Computed values

Formula	Symmetry	System	Method	Remark	Result	lab value
triclinic KCdSbBr5Cl	P1, triclinic	-	DFT-PBEsol	-	formation energy -1.12 eV atom⁻¹	-
SrCaO4	C2	-3% biaxial strain in the (001) plane	PET-OMat-S (machine-learned potential)	-	strain energy per atom 11.21 meV per atom; mean in-plane stress σ_∥ (positive = tensile) -4.286 GPa	-
tetragonal KLiMgTe2	I-4m2, tetragonal	-	DFT (LDA)	-	hole eff. mass (directional harmonic avg.) 0.703 m₀	-
trigonal Fe3MoAl2	P3m1, trigonal	-	MACE-MPA-0 (machine-learned potential)	-	K_0 177 GPa	-
monoclinic Ti4TaNbMo6	Cm, monoclinic	-	AM05	-	density of states N(E) averaged over approximately E_F ± 0.4 eV 0.919 states/eV per atom	-
tetragonal BeZnTe2	P-4m2, tetragonal	uniaxial strain ε = -1.6% along [110]	DFT-HSE06	-	computed direct band gap 2.797 eV	-
Tl2ThSnS4	P2/m	-	DFT-PBEsol	-	volume per atom 27.0 Å3/atom	-
tetragonal CuGa3As2Te2	P-4m2, tetragonal	-	DFT (LDA)	-	formation energy -0.27 eV atom⁻¹	-
InAlGa2TeSe3	Cm	-0.8% biaxial strain in the (100) plane	HSE06+D3(BJ)	-	computed band-gap energy 1.34 eV	-
TiCu2Al	Fm-3m	-3% uniaxial strain along [110]	PET-OMat-S (machine-learned potential)	-	lowest optical-branch frequency at the BZ center (negative for an imaginary mode) 138.4 cm^-1	-
orthorhombic InGa5PSb5	Pmm2, orthorhombic	-	PET-OMat-S (machine-learned potential)	-	formation energy -0.14 eV atom⁻¹	-
rhombohedral Sb4GaPAs4	R3m, rhombohedral	in the In4GaPAs4 lattice	DFT-PBEsol	-	lowest optical-branch frequency at the BZ center (negative for an imaginary mode) -35.02 cm^-1	-
L21 MnCu2Sb	-	-	PBEsol+DMFT	-	largest paramagnetic-state d-shell local moment at long times 3.589 Bohr magnetons; instantaneous d-shell moment (maximum over sites) 3.687 Bohr magnetons	-
tetragonal AgAlSiS4	I-4, tetragonal	-0.5% equibiaxial strain in (001)	r2SCAN+D4	without LO-TO splitting	highest-frequency Γ mode without LO–TO splitting 528 cm^-1	-
monoclinic AgCdGaSe3	Cm, monoclinic	-	DFT-PBEsol	-	K_0 56 GPa	-
Pb2ZnO2Br2	C2/m	-	rVV10	-	computed band-gap energy 2.22 eV	-
monoclinic GeSi3C3Sn	Cm, monoclinic	-	TASK	-	computed direct band gap 0.570 eV	-
Cr3MnIn2	P4mm	-	DFT-PBEsol	doubtful	K_0 102 GPa	-
Zr2SSe3	C2/m	-	DFT-r2SCAN	-	computed direct band gap 0.735 eV	-
HfHgCu4	F-43m	-	MACE-MPA-0 (machine-learned potential)	-	polycrystalline P-wave velocity 4.104 km/s; speed of sound (shear waves, polycrystal) 2.134 km/s; θ_D from elastic constants 291.9 K	-
tetragonal BaZn2InSn	I-4m2, tetragonal	in the BaAu2InSn lattice	DFT-PBEsol	-	basal-plane ρ_e-ph at 300 K 17.57 uOhm cm; c-axis electron-phonon resistivity at 300 K 47.08 uOhm cm; electron-phonon coupling parameter 0.466; conduction-electron mean free path at 300 K 7.573 nm	-
tetragonal CsNaCdS2	I-4m2, tetragonal	-	DFT-PBEsol	-	θ_D from elastic constants 196.5 K	-
Ta2VMo3	P4/mmm	-	DFT-PBEsol	-	electron-phonon resistivity at 300 K 5.3 uOhm cm	-
hexagonal Zr6Si2P	P-62m, hexagonal	-	DFT-r2SCAN	-	volume per atom 19.4 Å3/atom	-
monoclinic YSc2In3TeS5	Cm, monoclinic	-	MACE-MPA-0 (machine-learned potential)	doubtful: the cell and its end members may not have kept one structure	mixing energy relative to YSc2In3Te6 and YSc2In3S6 in the C2/m structure 2.432 meV per atom	-
monoclinic Na2AcYTe2S2	P2/m, monoclinic	-	r2SCAN+D3(BJ)	-	volume per atom 29.9 Å3/atom	-
tetragonal TiCu2Ge	P4/mmm, tetragonal	-	SevenNet-l3i5 (machine-learned potential)	-	K_0 126 GPa	-
cubic Fr2TlInI6	Fm-3m, cubic	in the Fr2TlInBr6 lattice	HLE16	-	average high-frequency dielectric constant 5.217; long-wavelength refractive index n_∞ averaged over polarisation directions 2.284; birefringence Δn (n_e − n_o) 0.000	-
orthorhombic MoV2TaC4	Pmm2, orthorhombic	-	DFT-HSE06	-	computed band-gap energy 0.00 eV	-
tetragonal Ti2Co	I4/mcm, tetragonal	-	DFT-r2SCAN	-	lowest optical-branch frequency at the BZ center (negative for an imaginary mode) 137.1 cm^-1	-
chalcopyrite MgSiP2	I-42d, tetragonal	at 0.5 gigapascals	BEEF-vdW	-	computed direct band gap 1.567 eV	MgSiP2 (chalcopyrite, I-42d) at ambient pressure: band gap 2.03 eV
orthorhombic InAlPAs	Pmm2, orthorhombic	-	PET-MAD-S 1.6 (machine-learned potential)	-	volume per atom 24.2 Å3/atom	-